Relaxed structures from a DFT study of interstitial O near the interface of SiO2 on Si0.5Ge0.5(001) strained to Si

They can include metastable forms and reference structures, such as a clean host or a free molecule. Learned potentials proposed many of the starting structures, and made any amorphous part.

A periodic cell (Ge44H6O70Si89, charge -2), relaxed in r2SCAN:
209
Lattice="10.8886 0 0 0 10.8886 0 0.5626 0.159 30.5215" pbc="T T T"
O 2.855 8.091 0.074
O 8.361 2.622 0.271
Si 3.926 9.285 0.541
Si 4.392 4.112 0.635
Si 1.684 7.059 0.601
Si 7.54 7.301 0.725
Si 9.13 9.083 0.728
Si 1.486 1.195 0.759
Si 7.249 1.514 0.8
Si 9.45 3.719 0.873
Si 2.77 5.335 1.858
Ge 5.627 8.161 1.871
Si 8.335 5.469 2.007
Ge 0.087 8.206 1.95
Ge 5.719 2.817 2.082
Si 8.257 10.784 2.127
Ge 0.137 2.563 2.174
Si 2.938 10.691 2.163
O 3.865 9.524 3.199
Ge 4.198 6.696 3.26
Ge 4.196 1.448 3.383
Si 1.482 4.078 3.414
Si 1.238 9.62 3.419
Si 7.009 4.186 3.489
Ge 9.711 6.771 3.452
Si 6.836 9.511 3.463
Ge 9.554 1.301 3.558
Si 3.079 8.529 4.35
Si 2.87 2.798 4.806
Ge 5.511 5.42 4.842
Si 8.289 8.193 4.788
Ge 5.545 0.049 4.869
Si 8.312 2.813 4.874
Ge 0.236 5.469 4.906
Ge 10.892 10.842 4.98
Ge 1.755 6.983 6.082
Ge 1.523 1.375 6.211
Si 9.686 4.111 6.249
Ge 6.946 6.825 6.214
Si 4.154 9.54 6.219
Ge 6.982 1.404 6.256
Si 4.158 4.095 6.279
Si 9.56 9.459 6.327
Si 8.29 5.42 7.616
Si 2.814 5.467 7.624
Ge 0.191 8.133 7.59
Ge 5.553 8.223 7.629
Si 2.822 10.855 7.628
Ge 0.155 2.755 7.662
Ge 5.578 2.771 7.658
Si 8.265 10.869 7.68
Ge 4.158 1.369 9.016
Ge 9.65 6.791 9.013
Si 1.484 9.525 9.037
Ge 9.633 1.358 9.071
Si 1.543 4.097 9.052
Si 6.973 4.103 9.057
Ge 4.183 6.809 9.054
Si 6.918 9.55 9.07
Ge 11.012 5.388 10.445
Si 2.843 8.22 10.445
Si 8.295 8.178 10.392
Si 2.876 2.76 10.451
Si 8.296 2.763 10.471
Ge 5.591 5.43 10.469
Ge 11.02 10.848 10.48
Ge 5.52 10.896 10.456
Ge 1.528 6.783 11.835
Si 9.587 9.49 11.819
Ge 1.559 1.361 11.858
Ge 6.902 1.405 11.871
Si 4.215 4.082 11.87
Si 9.653 4.074 11.885
Ge 7.002 6.821 11.866
Si 4.148 9.575 11.867
Ge 10.954 8.121 13.207
Ge 5.578 8.251 13.199
Si 8.209 10.811 13.177
Ge 11.062 2.733 13.264
Si 2.898 5.421 13.255
Si 8.332 5.42 13.29
Si 2.852 10.891 13.335
Ge 5.554 2.799 13.374
Ge 9.598 1.251 14.507
Ge 4.26 6.857 14.626
Si 1.448 9.443 14.564
Si 1.584 4.08 14.656
Si 7.014 4.148 14.746
Si 6.904 9.543 14.675
Ge 4.167 1.399 14.828
Ge 9.638 6.782 14.76
Si 10.926 10.72 15.866
Si 8.367 2.659 15.974
Si 2.797 8.171 15.978
Ge 11.123 5.388 16.1
Ge 5.808 5.711 16.121
Si 8.262 8.239 16.082
Si 3.018 2.999 16.218
Ge 5.611 10.89 16.188
O 1.079 0.875 16.589
Si 10.076 3.605 17.252
Si 7.313 1.163 17.427
Si 4.229 4.602 17.359
Si 1.83 6.578 17.397
Si 3.977 9.6 17.375
Si 9.433 9.752 17.373
Si 0.805 2.001 17.718
O 2.297 2.655 17.717
Ge 6.943 7.181 17.774
O 3.066 5.632 17.927
O 8.41 10.927 17.934
H 3.068 10.544 18.087
O 5.01 3.966 18.647
H 9.661 3.982 18.617
O 6.81 2 18.743
O 1.118 7.205 18.727
O 9.996 8.959 18.707
Si 5.348 8.548 18.894
O 11.238 1.206 19.057
Si 6.324 3.401 19.388
O 7.548 4.474 19.427
Si 10.641 7.663 19.445
O 9.603 6.406 19.47
Si 8.016 6.029 19.649
O 5.961 9.834 19.748
O 4.772 7.522 20.055
Si 10.947 1.226 20.638
O 5.862 3.11 20.897
O 11.05 8.122 20.944
O 9.355 1.168 20.996
O 0.694 2.589 21.2
O 7.763 6.322 21.245
Si 5.667 10.398 21.241
O 4.673 0.78 21.3
O 0.72 10.762 21.259
O 3.281 2.954 21.543
Si 4.588 7.66 21.661
Si 4.744 2.334 21.757
O 1.617 4.958 21.915
Si 10.949 9.422 21.898
O 7.062 10.893 21.864
O 3.064 7.261 22.019
Si 8.62 0.252 22.127
Si 1.805 3.34 22.091
O 4.961 9.19 22.073
O 9.37 9.706 22.151
O 5.544 6.658 22.484
Si 7.044 6.098 22.686
Si 2.36 6.059 22.843
O 7.023 4.537 23.14
O 5.253 2.506 23.286
O 0.805 9.142 23.293
O 8.784 0.977 23.552
O 1.54 2.828 23.597
O 3.501 5.224 23.627
O 1.367 6.674 23.948
O 7.734 6.954 23.872
Si 6.247 3.488 24.117
H 1.975 3.246 24.349
Si 0.688 8.044 24.473
O 10.043 7.715 24.762
Si 8.14 1.197 25.016
O 7.257 2.556 24.961
O 5.375 4.354 25.166
Si 3.954 5.112 25.17
Si 8.604 7.196 25.221
O 7.232 10.784 25.392
O 2.778 4.215 25.835
O 4.092 6.582 25.806
O 1.385 8.604 25.792
O 9.37 1.404 26.039
O 8.73 5.787 26.018
O 7.986 8.354 26.172
O 5.473 8.841 26.212
H 2.862 10.576 26.34
Si 6.924 9.556 26.424
O 0.798 2.682 26.639
Si 4.586 7.664 26.917
Si 2.175 9.429 26.946
Si 2.068 3.552 27.139
Si 10.209 2.216 27.161
O 9.387 3.584 27.467
Si 8.992 5.16 27.499
O 3.281 8.384 27.543
O 3.161 2.594 27.831
O 5.286 4.163 27.896
O 6.994 10.201 27.904
O 5.463 6.835 27.997
O 1.126 9.957 28.046
O 1.643 4.75 28.116
O 5.438 1.452 28.186
O 10.214 6.009 28.164
O 7.617 5.306 28.322
O 10.433 1.197 28.395
Si 4.615 2.805 28.511
Si 6.035 5.436 28.601
Si 6.166 0.22 28.977
Si 0.58 5.503 29.082
Si 11.104 10.777 29.119
O 9.958 9.78 29.688
O 5.067 10.15 29.67
O 1.38 6.701 29.799
H 7.865 7.192 29.808
O 7.194 0.902 30.007
O 4.511 3.079 30.094
O 10.86 4.435 30.106
O 5.739 5.375 30.189
H 2.355 2.395 30.27
O 1.091 0.311 30.386

A periodic cell (Ge44H6O70Si89, charge -2), relaxed in r2SCAN:
209
Lattice="10.8886 0 0 0 10.8886 0 0.5626 0.159 30.5215" pbc="T T T"
O 8.359 2.676 0.272
Si 1.796 7.256 0.606
Si 3.768 9.196 0.629
Si 1.277 1.357 0.68
Si 4.359 4.133 0.653
Si 9.033 9.115 0.72
Si 7.258 1.555 0.785
Si 7.434 7.351 0.756
Si 9.419 3.798 0.87
Si 2.864 0.148 1.869
Si 2.788 5.423 1.859
Ge 5.563 8.205 1.933
Ge 10.891 8.23 1.871
O 2.684 8.341 1.906
Si 8.283 5.515 2.001
Ge 5.717 2.824 2.07
Si 8.241 10.824 2.128
Ge 0.053 2.641 2.223
Si 1.738 9.344 3.082
Ge 4.239 6.701 3.348
Ge 4.205 1.43 3.36
Si 1.533 4.091 3.383
Ge 9.68 6.818 3.42
Si 7.058 4.137 3.486
Si 6.845 9.52 3.47
Ge 9.661 1.168 3.594
Si 8.356 2.713 4.844
Si 2.865 2.772 4.806
Ge 0.164 5.416 4.829
Si 2.907 8.148 4.762
Si 8.295 8.207 4.81
Ge 0.3 10.631 4.795
Ge 5.593 5.387 4.86
Ge 5.504 10.888 4.85
Ge 1.499 1.335 6.179
Ge 6.949 1.381 6.232
Si 9.667 4.066 6.241
Ge 1.558 6.825 6.218
Ge 6.979 6.819 6.234
Si 4.146 9.507 6.232
Si 9.644 9.527 6.233
Si 4.191 4.074 6.25
Ge 0.168 2.737 7.643
Si 2.857 5.42 7.641
Si 8.305 5.402 7.62
Ge 5.58 8.216 7.637
Ge 11.015 8.178 7.631
Si 2.821 10.862 7.617
Si 8.289 10.856 7.624
Ge 5.576 2.754 7.66
Ge 4.172 1.343 9.018
Ge 9.627 1.354 9.045
Ge 9.652 6.761 9.032
Si 1.503 9.523 9.038
Si 1.545 4.069 9.051
Si 6.979 4.086 9.053
Ge 4.196 6.811 9.055
Si 6.959 9.544 9.052
Si 2.886 2.738 10.447
Si 2.847 8.209 10.45
Si 8.301 8.162 10.396
Ge 5.548 10.879 10.448
Si 8.303 2.75 10.467
Ge 5.596 5.414 10.464
Ge 11.034 5.374 10.453
Ge 11.014 10.842 10.464
Ge 1.553 1.35 11.85
Ge 1.536 6.776 11.845
Si 9.593 9.48 11.815
Ge 6.91 1.396 11.871
Si 4.217 4.07 11.866
Si 9.658 4.063 11.881
Ge 7 6.809 11.865
Si 4.164 9.567 11.859
Ge 10.955 8.116 13.21
Ge 5.58 8.24 13.201
Si 8.215 10.799 13.176
Ge 11.065 2.722 13.263
Si 2.905 5.409 13.257
Si 8.335 5.41 13.285
Si 2.857 10.884 13.323
Ge 5.557 2.791 13.371
Ge 9.602 1.241 14.505
Ge 4.264 6.846 14.628
Si 1.452 9.44 14.56
Si 1.586 4.07 14.654
Si 7.015 4.141 14.742
Si 6.907 9.533 14.674
Ge 4.166 1.393 14.823
Ge 9.635 6.776 14.758
Si 10.928 10.713 15.866
Si 8.369 2.651 15.967
Si 2.797 8.163 15.972
Ge 11.122 5.381 16.092
Ge 5.813 5.702 16.125
Si 8.257 8.226 16.087
Si 3.016 2.99 16.22
Ge 5.612 10.885 16.18
O 1.072 0.871 16.594
Si 10.072 3.604 17.248
Si 7.313 1.159 17.424
Si 4.228 4.594 17.358
Si 1.826 6.571 17.394
Si 3.975 9.597 17.362
Si 9.43 9.743 17.37
Si 0.797 1.999 17.722
O 2.292 2.65 17.717
Ge 6.94 7.171 17.787
O 3.064 5.626 17.919
O 8.409 10.922 17.926
H 3.064 10.543 18.068
O 5.01 3.965 18.646
H 9.643 3.99 18.605
O 6.812 2.003 18.735
O 1.108 7.194 18.721
O 9.992 8.95 18.702
Si 5.334 8.544 18.89
O 11.222 1.21 19.059
Si 6.318 3.395 19.396
Si 10.636 7.657 19.448
O 7.539 4.471 19.452
O 9.595 6.402 19.482
Si 8.009 6.025 19.677
O 5.94 9.831 19.744
O 4.737 7.521 20.039
Si 10.926 1.228 20.642
O 5.841 3.087 20.894
O 11.05 8.124 20.94
O 9.334 1.164 20.995
O 0.668 2.592 21.203
Si 5.644 10.388 21.24
O 4.646 0.767 21.3
O 7.763 6.324 21.272
O 0.706 10.765 21.256
O 3.255 2.949 21.531
Si 4.558 7.648 21.648
Si 4.714 2.323 21.755
O 1.585 4.956 21.924
Si 10.94 9.424 21.897
O 7.043 10.881 21.857
O 3.035 7.253 22.009
Si 8.6 0.242 22.126
Si 1.784 3.338 22.096
O 4.942 9.174 22.065
O 9.357 9.7 22.14
O 5.511 6.632 22.451
Si 7.009 6.088 22.7
Si 2.336 6.057 22.848
O 6.99 4.521 23.131
O 5.218 2.497 23.283
O 0.799 9.145 23.289
O 8.757 0.96 23.552
O 1.53 2.817 23.598
O 3.479 5.209 23.616
O 7.642 6.936 23.92
O 1.364 6.684 23.964
Si 6.215 3.476 24.115
H 1.957 3.234 24.355
Si 0.639 8.042 24.463
O 9.982 7.694 24.649
Si 8.122 1.197 25.019
O 7.228 2.546 24.952
O 5.349 4.34 25.167
Si 3.933 5.11 25.162
Si 8.575 7.2 25.225
O 7.227 10.788 25.424
O 2.756 4.223 25.836
O 4.089 6.587 25.766
O 1.24 8.61 25.823
O 9.362 1.445 26.016
O 8.752 5.812 26.044
O 8.008 8.374 26.188
O 5.487 8.822 26.222
H 2.747 10.586 26.285
Si 6.922 9.557 26.458
O 0.787 2.69 26.652
Si 4.565 7.657 26.9
Si 2.106 9.433 26.927
Si 10.188 2.243 27.156
Si 2.056 3.566 27.151
O 3.242 8.395 27.445
O 9.379 3.612 27.484
Si 9.004 5.194 27.534
O 3.153 2.604 27.833
O 5.327 4.109 27.931
O 6.972 10.193 27.938
O 5.412 6.793 27.981
O 1.633 4.759 28.125
O 1.105 9.97 28.075
O 10.22 6.032 28.215
O 5.375 1.4 28.285
O 7.617 5.349 28.339
O 10.376 1.199 28.375
Si 4.594 2.785 28.552
Si 6.027 5.424 28.607
Si 6.165 0.187 29.059
Si 0.62 5.555 29.122
Si 11.032 10.78 29.102
O 9.892 9.782 29.674
O 1.444 6.712 29.829
H 7.682 7.238 29.857
O 5.178 10.12 29.861
O 7.258 0.946 29.98
O 4.427 3.102 30.129
O 10.89 4.462 30.136
H 2.243 2.472 30.163
O 5.738 5.361 30.199
O 3.438 8.295 30.175
O 0.965 0.37 30.397

A periodic cell (Ge44H6O70Si89), relaxed in r2SCAN:
209
Lattice="10.8886 0 0 0 10.8886 0 0.5626 0.159 30.5215" pbc="T T T"
O 2.823 8.192 0.154
O 8.347 2.694 0.259
Si 1.23 1.392 0.552
Si 4.336 4.152 0.627
Si 1.648 7.122 0.6
Si 9.002 9.112 0.646
Si 3.893 9.353 0.639
Si 7.376 7.368 0.733
Si 7.247 1.568 0.757
Si 9.4 3.828 0.838
Si 2.763 0.19 1.816
Ge 10.886 8.307 1.836
Si 2.779 5.422 1.897
Ge 5.686 2.816 2.044
Si 8.278 5.547 1.982
Ge 5.546 8.232 1.999
Si 8.232 10.822 2.089
Ge 0.069 2.678 2.161
Si 1.279 9.816 3.119
Ge 4.186 1.394 3.345
Si 1.52 4.087 3.4
Ge 4.314 6.62 3.36
Ge 9.71 6.839 3.401
Ge 9.604 1.258 3.523
Si 7.064 4.122 3.452
Si 6.865 9.548 3.489
O 2.354 8.753 3.733
Si 8.339 2.743 4.844
Si 2.883 2.768 4.792
Ge 0.168 5.421 4.836
Si 8.301 8.192 4.796
Ge 5.651 5.331 4.877
Si 3.115 7.945 4.916
Ge 0.131 10.824 4.904
Ge 5.508 10.886 4.864
Ge 1.566 1.358 6.218
Ge 6.966 1.376 6.235
Si 9.684 4.059 6.245
Ge 7.01 6.802 6.242
Si 4.21 4.047 6.261
Ge 1.585 6.755 6.275
Si 4.23 9.48 6.297
Si 9.63 9.47 6.261
Si 8.332 5.387 7.634
Ge 0.167 8.159 7.648
Si 2.854 10.828 7.638
Si 8.306 10.848 7.637
Ge 0.183 2.728 7.66
Ge 5.602 2.74 7.675
Si 2.888 5.37 7.687
Ge 5.642 8.183 7.691
Ge 4.196 1.33 9.031
Ge 9.675 6.751 9.044
Ge 9.647 1.339 9.06
Si 1.565 4.038 9.086
Si 7.001 4.08 9.067
Ge 4.223 6.786 9.079
Si 1.524 9.513 9.061
Si 6.999 9.534 9.087
Si 8.336 8.15 10.422
Si 2.908 2.712 10.473
Si 8.323 2.741 10.478
Ge 5.623 5.4 10.489
Ge 11.056 5.365 10.467
Si 2.872 8.193 10.464
Ge 11.036 10.835 10.482
Ge 5.573 10.869 10.463
Si 9.623 9.47 11.837
Ge 1.575 1.335 11.874
Ge 6.932 1.391 11.883
Si 4.241 4.054 11.883
Si 9.68 4.052 11.894
Ge 1.56 6.763 11.859
Ge 7.026 6.8 11.884
Si 4.188 9.553 11.871
Ge 10.983 8.103 13.224
Ge 5.604 8.23 13.215
Si 8.236 10.793 13.183
Ge 11.086 2.715 13.278
Si 2.929 5.398 13.268
Si 8.36 5.401 13.301
Si 2.883 10.869 13.338
Ge 5.583 2.781 13.387
Ge 9.617 1.237 14.514
Ge 4.285 6.837 14.638
Si 1.477 9.427 14.572
Si 1.607 4.066 14.667
Si 6.932 9.53 14.683
Ge 4.19 1.385 14.833
Si 7.037 4.137 14.759
Ge 9.66 6.768 14.772
Si 10.952 10.711 15.869
Si 8.392 2.648 15.981
Si 2.818 8.152 15.982
Ge 11.146 5.377 16.108
Ge 5.833 5.701 16.135
Si 8.286 8.228 16.09
Si 3.041 2.984 16.228
Ge 5.635 10.879 16.189
O 1.101 0.885 16.565
Si 10.098 3.598 17.259
Si 7.334 1.155 17.436
Si 4.25 4.59 17.37
Si 1.847 6.569 17.415
Si 3.99 9.595 17.362
Si 9.459 9.744 17.381
Si 0.824 1.99 17.719
O 2.319 2.64 17.72
Ge 6.962 7.179 17.783
O 3.085 5.619 17.927
O 8.429 10.917 17.928
H 3.074 10.546 18.051
O 5.036 3.958 18.648
H 9.674 3.985 18.617
O 6.834 1.999 18.743
O 1.134 7.196 18.738
O 10.02 8.952 18.707
Si 5.352 8.553 18.89
O 0.35 1.176 19.035
Si 6.349 3.398 19.398
O 7.571 4.474 19.428
O 9.617 6.408 19.485
Si 10.659 7.662 19.464
Si 8.032 6.028 19.661
O 5.944 9.854 19.727
O 4.769 7.529 20.041
Si 10.945 1.232 20.621
O 5.883 3.11 20.902
O 9.353 1.179 20.976
O 11.06 8.138 20.957
O 0.691 2.612 21.141
O 7.75 6.338 21.245
Si 5.648 10.419 21.223
O 4.659 0.803 21.289
O 0.723 10.782 21.261
O 3.278 2.996 21.487
Si 4.568 7.681 21.646
Si 4.728 2.358 21.739
O 7.053 10.899 21.832
O 1.594 4.982 21.883
Si 10.95 9.446 21.904
Si 1.797 3.363 22.039
O 3.039 7.289 21.993
Si 8.607 0.267 22.104
O 4.939 9.211 22.05
O 9.369 9.728 22.153
O 5.522 6.685 22.477
Si 7.019 6.124 22.682
Si 2.331 6.086 22.81
O 6.992 4.566 23.144
O 5.199 2.549 23.28
O 0.799 9.174 23.307
O 8.733 1.004 23.528
O 1.539 2.832 23.541
O 3.479 5.258 23.597
O 1.341 6.693 23.928
O 7.706 6.984 23.871
Si 6.199 3.522 24.108
H 1.979 3.25 24.288
Si 0.67 8.059 24.466
O 10.022 7.743 24.759
Si 8.086 1.228 24.983
O 7.198 2.581 24.957
Si 3.916 5.147 25.139
O 5.338 4.393 25.17
Si 8.58 7.234 25.208
O 7.188 10.816 25.394
O 2.737 4.243 25.796
O 4.03 6.608 25.807
O 1.358 8.593 25.809
O 9.32 1.457 26
O 8.704 5.833 26.027
O 7.962 8.39 26.169
O 5.441 8.846 26.21
H 2.798 10.604 26.347
Si 6.885 9.577 26.406
O 0.762 2.703 26.619
Si 4.545 7.678 26.911
Si 2.137 9.44 26.944
Si 10.16 2.26 27.113
Si 2.034 3.579 27.089
O 9.37 3.635 27.473
Si 8.973 5.211 27.497
O 3.261 8.423 27.566
O 3.131 2.628 27.794
O 5.309 4.139 27.93
O 6.932 10.211 27.901
O 5.409 6.829 27.999
O 1.619 4.772 28.085
O 1.088 9.962 28.067
O 10.194 6.06 28.182
O 10.354 1.218 28.34
O 5.343 1.438 28.288
O 7.61 5.362 28.351
Si 4.555 2.826 28.528
Si 6.021 5.449 28.596
Si 6.17 0.233 29
Si 0.585 5.546 29.05
Si 10.986 10.786 29.047
O 9.835 9.785 29.609
O 1.432 6.716 29.778
H 7.6 7.265 29.84
O 5.165 10.157 29.828
O 7.251 0.948 29.956
H 2.147 2.469 29.989
O 4.354 3.145 30.11
O 10.881 4.498 30.114
O 5.72 5.384 30.196
O 0.886 0.366 30.379

A periodic cell (Ge44H6O70Si89), relaxed in r2SCAN:
209
Lattice="10.8886 0 0 0 10.8886 0 0.5626 0.159 30.5215" pbc="T T T"
O 2.894 8.124 0.136
O 8.385 2.65 0.25
Si 4.43 3.999 0.542
Si 1.727 7.051 0.598
Si 3.956 9.29 0.632
Si 1.381 1.282 0.735
Si 7.291 1.515 0.746
Si 7.643 7.352 0.651
Si 9.248 9.107 0.734
Si 9.46 3.761 0.836
Si 2.804 5.216 1.72
Ge 5.742 8.161 1.8
Si 8.344 5.503 1.972
Ge 0.204 8.235 2.002
Si 2.826 10.867 2.029
Ge 5.747 2.767 2.062
Si 8.276 10.782 2.096
Ge 0.085 2.606 2.198
Ge 4.469 6.455 2.962
Ge 4.228 1.379 3.376
Si 1.54 4.065 3.387
Ge 9.727 6.8 3.426
Si 7.024 4.18 3.457
Si 6.868 9.495 3.454
Si 1.371 9.704 3.479
Ge 9.522 1.308 3.56
O 3.335 7.708 3.568
Si 2.882 2.757 4.794
Ge 0.19 5.41 4.848
Ge 5.56 5.424 4.847
Si 8.311 8.192 4.791
Si 8.278 2.803 4.87
Si 2.675 8.395 4.877
Ge 5.532 10.865 4.861
Ge 10.917 10.913 4.966
Ge 1.521 1.413 6.245
Ge 6.937 1.395 6.245
Si 4.166 4.092 6.243
Ge 6.96 6.851 6.223
Si 9.658 4.093 6.254
Ge 1.531 6.843 6.262
Si 9.576 9.499 6.294
Si 4.138 9.566 6.286
Si 8.284 5.428 7.621
Ge 5.558 2.778 7.661
Ge 11.029 2.775 7.684
Si 2.853 5.442 7.657
Ge 5.56 8.228 7.653
Ge 10.994 8.185 7.678
Si 2.812 10.902 7.669
Si 8.26 10.882 7.662
Ge 4.152 1.398 9.051
Ge 9.618 1.365 9.074
Si 1.528 4.109 9.073
Si 6.968 4.105 9.056
Ge 4.19 6.821 9.076
Ge 9.607 6.786 9.06
Si 1.488 9.546 9.064
Si 6.923 9.568 9.075
Si 8.27 8.191 10.421
Si 2.862 2.779 10.477
Si 8.287 2.77 10.478
Ge 5.591 5.427 10.481
Ge 11.009 5.406 10.469
Si 2.837 8.225 10.463
Ge 5.523 10.912 10.465
Ge 11.004 10.861 10.493
Si 9.577 9.499 11.834
Ge 1.541 1.375 11.871
Ge 6.895 1.42 11.884
Si 4.207 4.094 11.889
Si 9.644 4.08 11.894
Ge 1.522 6.798 11.858
Ge 6.985 6.827 11.886
Si 4.148 9.586 11.872
Ge 10.942 8.132 13.221
Ge 5.565 8.259 13.213
Si 8.199 10.822 13.186
Ge 11.048 2.742 13.279
Si 2.892 5.434 13.27
Si 8.325 5.428 13.299
Si 2.845 10.903 13.337
Ge 5.546 2.807 13.388
Ge 9.584 1.26 14.517
Ge 4.252 6.866 14.64
Si 1.442 9.455 14.567
Si 1.577 4.088 14.664
Si 6.898 9.551 14.683
Ge 4.159 1.404 14.837
Si 7.007 4.157 14.755
Ge 9.63 6.789 14.77
Si 10.92 10.732 15.87
Si 8.358 2.669 15.983
Si 2.788 8.182 15.979
Ge 11.114 5.394 16.105
Ge 5.803 5.719 16.127
Si 8.258 8.248 16.086
Si 3.01 3.005 16.227
Ge 5.6 10.893 16.193
O 1.074 0.902 16.564
Si 10.069 3.614 17.26
Si 7.303 1.169 17.434
Si 4.223 4.608 17.365
Si 1.822 6.587 17.398
Si 3.965 9.605 17.379
Si 9.431 9.76 17.384
Si 0.796 2.006 17.719
O 2.289 2.66 17.719
Ge 6.944 7.184 17.773
O 3.06 5.642 17.916
O 8.399 10.932 17.928
H 3.055 10.554 18.079
O 5.005 3.974 18.646
H 9.651 3.998 18.619
O 6.797 2.006 18.741
O 1.112 7.218 18.719
O 9.989 8.964 18.71
Si 5.341 8.545 18.892
O 11.212 1.187 19.033
Si 6.316 3.406 19.395
O 7.541 4.477 19.421
Si 10.637 7.667 19.45
O 9.601 6.408 19.458
Si 8.017 6.027 19.65
O 5.947 9.836 19.733
O 4.777 7.507 20.042
Si 10.936 1.216 20.622
O 5.851 3.114 20.898
O 11.05 8.12 20.946
O 9.349 1.154 20.995
O 0.684 2.588 21.157
O 7.762 6.33 21.239
Si 5.661 10.388 21.235
O 0.726 10.76 21.239
O 4.678 0.775 21.302
O 3.269 2.939 21.542
Si 4.585 7.647 21.65
Si 4.735 2.329 21.757
O 1.606 4.952 21.874
Si 10.966 9.426 21.895
O 7.065 10.857 21.852
O 3.057 7.252 21.996
Si 8.617 0.235 22.125
Si 1.787 3.333 22.062
O 4.954 9.176 22.06
O 9.39 9.703 22.172
O 5.538 6.644 22.477
Si 7.041 6.093 22.677
Si 2.344 6.048 22.806
O 7.038 4.53 23.127
O 5.247 2.509 23.286
O 0.846 9.148 23.28
O 8.745 0.964 23.552
O 1.494 2.833 23.568
O 3.484 5.209 23.594
O 1.353 6.657 23.919
O 7.727 6.95 23.87
Si 6.248 3.491 24.103
H 1.96 3.228 24.312
Si 0.7 8.037 24.443
O 10.045 7.749 24.723
Si 8.126 1.202 25.016
O 7.238 2.556 24.974
O 5.384 4.382 25.142
Si 3.953 5.117 25.127
Si 8.623 7.201 25.192
O 7.241 10.793 25.467
O 2.8 4.212 25.825
O 4.068 6.587 25.774
O 1.397 8.563 25.783
O 9.38 1.433 26.009
O 8.791 5.794 25.994
O 8.006 8.335 26.178
O 5.489 8.807 26.205
H 2.886 10.552 26.274
Si 6.935 9.523 26.438
O 0.815 2.697 26.642
Si 4.583 7.641 26.892
Si 2.2 9.415 26.897
Si 10.215 2.236 27.126
Si 2.096 3.556 27.121
O 9.408 3.601 27.475
Si 9.028 5.178 27.473
O 3.301 8.389 27.543
O 3.176 2.579 27.819
O 5.361 4.089 27.853
O 5.43 6.777 27.983
O 1.161 9.976 28.004
O 6.973 10.084 27.966
O 5.448 1.355 28.102
O 1.698 4.754 28.125
O 10.247 6.015 28.171
O 7.65 5.345 28.297
O 10.417 1.202 28.36
Si 4.665 2.732 28.426
Si 6.062 5.393 28.546
Si 6.191 0.194 28.974
Si 11.13 10.801 29.045
Si 0.627 5.52 29.062
H 7.933 7.254 29.741
O 10.037 9.794 29.698
O 1.408 6.729 29.803
O 5.101 10.235 29.829
O 7.245 0.942 29.94
O 4.614 2.938 30.029
O 10.933 4.453 30.116
O 5.779 5.29 30.146
O 1.128 0.398 30.297
H 2.514 2.462 30.375
